Formula  Space group  Theory  Theoretical band gap [eV]
PbBiFeTiO6  Imm2  r²SCAN+U  2.1